First-principles data

We ran ωB97M-V//ωB97X-D3(BJ) on gaseous Fe(C6H6)(C4H6)⁺ (doublet, cation of: (benzene)(butadiene)iron) and found that its E$_{elec}$(S = 3/2) − E$_{elec}$(S = 1/2) is 0.17 eV.
When the solution-phase oxidation by HO$_{2}$⁻ of the Ge–Si linkage in Ge(GeH$_{3}$)(SiH$_{3}$)(OH)–SiH$_{3}$ (a cluster mimicking SiGe, with water as solvent) (explicit solvation by 3 extra H2O, etchant conc. 1 M, nonconcerted oxidation, alternate mechanism to the lowest found) is calculated with PBE0-D3(BJ)/SMD//B3LYP-D4 (remark: this method missed its lab check; ωB97M-V's barriers for Ge and SiGe are far above those from measured etch rates), the activation free energy at 25 °C (largest rise from the reactants or any earlier minimum) is 31.3 kJ mol⁻¹.
We ran rev-vdW-DF2 on an ordered monolayer of the phosphonic acid C6H7O3P (R-PO(OH)2 → RPO3H* + H*, R = phenyl, H* on a surface anion) on bare monoclinic ZrO2(001) (3.73 molecules per nm², 1 per cell) (remark: includes a rearrangement of the surface) and found that its mean number of surface anchoring bonds is 3 per molecule and its mean bond length between adsorbate O and surface Zr is 2.33 Å.
We ran DFT-HSE06 on a lanthanum dopant on a hafnium site (LaHf) in ferroelectric orthorhombic HfO$_{2}$ (charge +1, spin 1, about C1 symmetry, nucleus: Hf with 7 O at 2.02 to 2.30 Å, 5.13 Å from the atom with the most spin, mean of 2 alike) (remark: a lower, rearranged state exists; the defect's images may have set the spin's place; the electron may be partly the host's own; the isotropic part lacks core polarization) and found that its ¹⁷⁷Hf A-tensor eigenvalue of smallest magnitude is -11.7 MHz, its ¹⁷⁷Hf HFC principal value A$_{ii}$ (second largest in magnitude) is -12.5 MHz and its ¹⁷⁷Hf principal hyperfine coupling constant (largest in magnitude) is -13.6 MHz.
We ran DFT-PBEsol on the Σ51 (551)[1-10] symmetric tilt grain boundary in fcc Cu (stretched perpendicular to the GB plane at 0 K, in-plane lattice parameters fixed, bicrystal of 48 sites, 2.5 Å minimum width, GBs 12 Å apart, energy cutoff of 450 eV, strain measured from the undoped bicrystal length, tension taken as positive) (remark: not fully relaxed) and found that its normal traction at 24% strain is 13.2 GPa, its normal traction at 27% strain is 13.5 GPa and its normal traction at 30% strain is 13.3 GPa.
When N(CH$_{3}$)$_{2}$ adsorbed on O-precovered (8.6 nm⁻²) Al-terminated Al$_{3}$Ta(110) (A = 1.4 nm²) is calculated with rev-vdW-DF2 (remark: this method missed its lab check on clean surfaces; the surface itself rearranges; the layer rearranges into a lower form than its reference; the search may have missed a lower arrangement of the layer), the formation energy referenced to gas-phase CH$_{4}$, NH$_{3}$ and H$_{2}$ is -0.02 eV and the change in adsorption energy relative to the clean surface (positive = weaker binding) is -0.63 eV.
When decomposition of adsorbed SiH(CH$_{3}$)$_{3}$ to adsorbed SiH(CH$_{3}$)$_{2}$ and adsorbed CH$_{3}$ on the Pt(111) surface is calculated with harmonic transition-state theory on RPBE//rev-vdW-DF2 (remark: it probably has a faster way to split; the reactant is unbound in this method, so this means little), the log10 k$_{f}$(200 °C) in s⁻¹ is -2.0, the log10 k$_{f}$(300 °C) in s⁻¹ is 0.4 and the log10 k$_{f}$(400 °C) in s⁻¹ is 2.1.
When W–O bond cleavage in WO$_{2}$(OH)-OWO$_{2}$OH (a cluster model of WO$_{3}$) by HF$_{2}$⁻ in aqueous solution (2 additional explicit water molecules, 1 M etchant, pathway in which the metal first binds the incoming group) is calculated with ωB97M-V/SMD//B3LYP-D4 (remark: this method missed its lab check; includes the metal's uptake of water; the metal may hold too few waters; forms with a further bridge, which can be much lower, were left out), the E$_{elec}$(RC) rel. to isolated reactants is -118.2 kJ mol⁻¹, the electronic energy of the first transition state (W-F bond formation) relative to the separated reactants is -113.2 kJ mol⁻¹, the first-intermediate electronic energy (after the metal binds a new group other than water, before bond cleavage) referenced to the reactants at infinite separation is -139.0 kJ mol⁻¹, the ZPE-uncorrected electronic energy of TS2 relative to separated reactants, W-F forming plus H transfer is -122.7 kJ mol⁻¹, the electronic energy change from separated reactants to the second intermediate, in which the metal has gained a ligand other than water and the bond is still intact is -181.4 kJ mol⁻¹ and the electronic energy change from the isolated reactants to the product complex is -149.0 kJ mol⁻¹.
When *CH$_{3}$CH(CH$_{3}$)OH → *CH$_{3}$CH(CH$_{3}$)O + *H on Ir(111) predosed with chlorine to 7.8 atoms nm⁻² (A = 1.03 nm²) is calculated with harmonic transition-state theory on RPBE//rev-vdW-DF2 (remark: the barrier may be too high, as the path starts above the reactants' lowest state; the search may have missed a lower arrangement of the layer; may be too fast, as any rise to the separated fragments isn't counted), the log10(reaction probability per collision from the gas) at 300 °C, site blocking by the layer ignored is -24.1.
We ran rev-vdW-DF2 on r²SCAN+rVV10 geometries on the reaction Si-O + NH3 → Si-NH2 + H-O of one molecule with one Si-O bond in densified amorphous SiO2 (mean over 3 typical bonds) (remark: the same calculation in r2SCAN+rVV10 missed its lab check on reaction energies; the glass is a bond-switching model; at some sites the attacked bond doesn't fully break) and found that its energy of the product minus that of the free molecule plus the empty glass is 1.29 eV.
We ran r²SCAN + one-dimensional multiphonon theory with HSE06 coupling on the vacancy-tin pair (VAs–SnGa) in zinc-blende GaAs in F$\bar{4}$3m, No. 216 (net magnetization 0 μB (q = 0), 1 μB (q = -1)) (remark: the same atoms are lower as another defect; such values missed their lab check badly, and real capture can be far faster) and found that its direct nonradiative multiphonon electron capture cross section at room temperature, initial charge state 0 is 2.1e-16 cm².
When an ordered monolayer of the silanetriol C11H26O4Si (O-H* + R-Si(OH)3 → O-Si(OH)2R* + H2O, R = 11-hydroxyundecyl) on (0001) face of 4H-SiC fully covered with OH, one on each surface Si atom (areal density 4.07 nm⁻², 1-molecule supercell) is calculated with r²SCAN+rVV10 on rev-vdW-DF2 geometries (remark: this kind of calculation missed its lab check; on the hexagonally stacked one of this polytype's two terraces; such changes were mostly too negative; the silanes aren't cross-linked; the uncoated slab has two close forms, which differ in work function), the work function change upon coating (vacuum level shift, no band bending) is 0.73 eV.
When the recoil ejection of NH2 from the surface of GaN (10$\bar{1}$0) bearing one NH$_{2}$ on every topmost Ga atom and one H on every topmost N atom (NH$_{2}$ recoiling as a unit along the outward normal, bound to the surface by 1 N–Ga bond, its N initially 0.73 Å below the uppermost atom, 0.99 nm² supercell at 0 K) is calculated with RPBE on r²SCAN geometries (remark: not checked against measurements), the E$_{removal}$ (neutral NH$_{2}$ to infinite separation, unrelaxed) is 3.46 eV.
We ran DFT-r2SCAN on monoclinic (P21/c) Hf0.75Zr0.25O2 with Ti on 3.12% of the cation sites (stress-free, one quasi-random Hf23Zr8TiO64 cell) and found that its tr(ε^S)/3 (static, relative) is 18.9, its lowest principal low-frequency permittivity at constant strain, electronic plus ionic is 15.4, its middle principal static relative permittivity at fixed strain is 19.6 and its largest principal static ε$_{r}$ at constant strain is 21.7.
We ran TASK on P substituting for In near the interface of Al$_{2}$O$_{3}$ with In-terminated InP(001) (interface 1, upper (001) surface of InP, cation-terminated, adjoining Al$_{2}$O$_{3}$: site 0.4 Å within InP, bonded to 3 O + 2 P) (remark: one site in one model; a metastable level in HSE06; the same calculation in HSE06 missed its lab check) and found that its Fermi level position above the InP VBM where the stable charge state changes between -1 and -2 is 1.38 eV.
We ran r²SCAN ΔSCF on an added Al atom (bonded to 1 O at 1.82 Å, 1 C at 2.07 Å and 2 Al at 2.74 to 2.78 Å; in the electrode's outer plane) at Al on Ti's site (in the electrode's outer plane) in a stack of monoclinic HfO2(001) between Ti3AlC(001) electrodes (remark: atoms' shifts narrowly missed their lab check; one small model of the interface; the stack's own moments are left out) and found that its Al 2p CEBE (zero at E$_{F}$, scale calibrated to one measured line) is 73.35 eV.